When Tutton salt Rb₂Mn(SO₄)₂·6H₂O is calculated with r2SCAN+U, the rms displacement along one axis at 298 K (Rb) is 0.172 Å, the rms displacement along one axis at 298 K (Mn) is 0.136 Å, the rms displacement along one axis at 298 K (H) is 0.196 Å, the rms displacement along one axis at 298 K (S) is 0.135 Å and the rms displacement along one axis at 298 K (O) is 0.168 Å. We ran DFT-r2SCAN on Li₈CeO₆ (space group R3̄) (300 K) and found that its frequency below which heat is carried (50%) is 65 cm-1 and its frequency below which heat is carried (90%) is 169 cm-1. We ran r2SCAN+rVV10 on 1T-SnSeS and found that its isochoric specific heat at 298 K is 0.305 J/(g K). When ordered CdTe₀.₇₅S₀.₂₅ (space group Pmm2) is calculated with r2SCAN and r2SCAN+rVV10 (remark: signs depend on the cell's orientation), the ions' part of the Pockels coefficient (r42) is 0.80 pm/V, the ions' part of the Pockels coefficient (r23) is 0.50 pm/V, the ions' part of the Pockels coefficient (r51) is -0.75 pm/V, the ions' part of the Pockels coefficient (r13) is -0.77 pm/V and the ions' part of the Pockels coefficient (r33) is -0.05 pm/V. When Ag₂HgSiSe₂S₂ (space group C2) is calculated with DFT-r2SCAN, the mean on site force constant (Ag) is 47 N/m, the mean on site force constant (Hg) is 59 N/m, the mean on site force constant (Si) is 247 N/m, the mean on site force constant (Se) is 126 N/m and the mean on site force constant (S) is 142 N/m. When molybdenum trioxide (MoO₃) (space group Pc) is calculated with r2SCAN and r2SCAN+rVV10 (remark: signs depend on the cell's orientation), the Pockels coefficient (r62) is 10.4 pm/V, the Pockels coefficient (r53) is 5.54 pm/V, the Pockels coefficient (r42) is 5.51 pm/V, the Pockels coefficient (r11) is 4.40 pm/V, the Pockels coefficient (r13) is -2.79 pm/V and the Pockels coefficient (r33) is 2.69 pm/V. We ran DFT-r2SCAN on NaCl-type manganese mononitride and found that its highest phonon frequency is 552 cm-1, its mean phonon frequency is 321 cm-1, its Debye temperature of the mean phonon frequency is 616 K, its widest phonon gap is 0 cm-1, its zero point energy is 59.7 meV/atom and its isochoric specific heat at 298 K is 0.586 J/(g K). We ran r2SCAN with spin–orbit coupling on Ag2BiScS4 (space group P2/m) (remark: The undoped crystal's own electrons and holes change the coefficient by 10 μV/K or more up to 10¹⁸ per cm³ at 900 K, and the second set's often at heavier doping and lower temperature too. Those values hang on the gap, and on giving electrons and holes the same relaxation time. r2SCAN usually makes a gap too narrow. HSE06 gives these bands a gap of 1.15 eV) and found that its undoped carriers of each sign (600 K) is 1.1e+16 per cm³ and its undoped carriers of each sign (900 K) is 5e+17 per cm³.